{"compound": "titanium interstitial in amorphous HfSiO₄", "system": "in the +2 charge state, mean over the most stable site of each cell", "method": "DFT (r2SCAN)", "remark": "a learned potential made the glass", "atoms-in-molecules (AIM) charge on Ti [e]": 1.76, "M_tot [Bohr magnetons]": 1.3}
{"compound": "(OH + H)/Si(100)-(2×1) (one pair per dimer, all OH on one side of the row)", "system": "Ti atom (bonded to 4 O, and to O of the surface) of intact adsorbed Ti(OMe)4, coverage 0.85 × 10¹⁴ cm⁻²", "method": "r2SCAN on r2SCAN+rVV10 geometries", "remark": "the surface is metastable, as it has a lower form; at best metastable, as a reacted form is lower", "Ti Bader charge (ground state) [e]": 2.25}
{"compound": "hydroxylated (001) surface of anatase TiO₂ with 4.7 terminal OH groups per nm²", "system": "surface Ti atom (bonded to 5 O, and to O of the adsorbate; 1.6 Å below the adsorbate-free surface's top heavy atom) beside the adsorbed product of the step O-Ti(C5Me5)(OMe)2* + H2O → O-Ti(C5Me5)(OH)(OMe)* + MeOH (earlier: Ti(C5Me5)(OMe)3 binds at O-H and loses OMe as MeOH), coverage 0.78 × 10¹⁴ cm⁻²", "method": "r2SCAN on r2SCAN+rVV10 geometries", "remark": "the real surface's full reconstruction is left out; the product may have lower forms; less sure, as electrons probably drifted into a level that the hole pulls down", "final-state Bader charge of Ti, including the core-hole charge [e]": 2.12}
{"compound": "bare C54-TiSi2(001)", "system": "surface Ti atom (bonded to 8 Si, and to N of the adsorbate; 0.1 Å above the adsorbate-free surface's top heavy atom; one of 2 alike) beside reacted TiCp(NMe2)3 (split into C6H18N3Ti (on Si and Ti) and C5H5 (on Ti)), coverage 0.64 per nm²", "method": "r2SCAN on r2SCAN+rVV10 geometries", "remark": "the thin slab distorts; the surface is metastable, as it has a lower form; other products may be lower", "Ti Bader charge (ground state) [e]": 1.39, "final-state Bader charge of Ti, including the core-hole charge [e]": 0.98}
{"compound": "TaN", "space_group": "P-62m", "system": "interstitial Ti", "method": "DFT (r2SCAN)", "partial charge on titanium from Bader analysis [e]": 1.09, "Ti magnetic moment [Bohr magnetons]": 0, "V_rel [Å^3]": 14.7, "nearest Ti–N separation [Å]": 2.22, "nearest Ti–Ta separation [Å]": 2.33}
{"compound": "Ta₂C (tantalum hemicarbide)", "space_group": "#164", "system": "interstitial titanium diffusion", "method": "DFT (r2SCAN)", "net atomic charge of Ti from Bader analysis, lowest-energy state [e]": 0.12, "Ti magnetic moment in the lowest-energy configuration [Bohr magnetons]": 0, "defect-induced volume change upon relaxation, lowest-energy state [Å^3]": 19.1, "shortest Ti–Ta interatomic distance in the most stable configuration [Å]": 2.39, "shortest Ti–C interatomic distance in the most stable configuration [Å]": 2.39}
{"compound": "monoclinic ZrO2", "space_group": "P21/c", "system": "Ti on Zr's site next to interstitial O, charge -2, atom: Ti with 7 O at 1.86 to 2.62 Å, part of the defect", "method": "DFT (r2SCAN)", "net Bader charge on Ti in the ground state [e]": 2.28}
{"compound": "(111)-oriented TiN with one NH on every N site of the next growth layer", "system": "surface Ti atom (bonded to 5 N, and to N of the adsorbate; 1.1 Å below the adsorbate-free surface's top heavy atom; one of 2 alike) beside adsorbed atomic N, coverage 1.08 × 10¹⁴ cm⁻²", "method": "r2SCAN on r2SCAN+rVV10 geometries", "remark": "an idealized termination; a bond of the surface opens", "Ti Bader charge (ground state) [e]": 1.92, "final-state Bader charge of Ti, including the core-hole charge [e]": 1.57}
{"compound": "one excess Ti atom in hydrogenated a-SiN at 20 at.% H", "system": "in the +4 charge state, mean over the most stable site of each cell", "method": "DFT (r2SCAN)", "remark": "the glass is a bond-switching model", "atoms-in-molecules (AIM) charge on Ti [e]": 2.08, "M_tot [Bohr magnetons]": 0.0}
{"compound": "amorphous ZrO2 between TiN(001) electrodes with 5.2 more O per nm²", "system": "Ti atom (bonded to 5 N at 2.03 to 2.16 Å and 1 O at 2.19 Å; bonded to the added O; 2.1 Å into the electrode from the electrode's outer plane) at O on N's site (4.3 Å into the electrode from the electrode's outer plane) in a stack", "method": "DFT (r2SCAN)", "remark": "one small model of the interface", "Ti Bader charge (ground state) [e]": 1.92}
{"compound": "(OH + H)/Ge(100)-(2×1) (one pair per dimer, all OH on one side of the row)", "system": "Ti atom (in Cl3Ti; bonded to 3 Cl, and to O of the surface) of the adsorbed product of the step O-H* + TiCl4 → O-TiCl3* + HCl, coverage 0.78 × 10¹⁴ cm⁻²", "method": "r2SCAN on r2SCAN+rVV10 geometries", "remark": "the product may have lower forms; less sure, as electrons probably drifted into a level that the hole pulls down", "final-state Bader charge of Ti, including the core-hole charge [e]": 1.79, "ΔN_Bader of the adsorbate (core-hole state minus ground state, overestimates charge transfer)": 0.72}
{"compound": "AlSc", "space_group": "#221", "system": "scandium-site titanium", "method": "DFT (r2SCAN)", "partial charge on titanium from Bader analysis [e]": 0.79, "Ti magnetic moment [Bohr magnetons]": 0, "V_rel [Å^3]": -7.0, "nearest Ti–Al separation [Å]": 2.84, "nearest Ti–Sc separation [Å]": 3.37}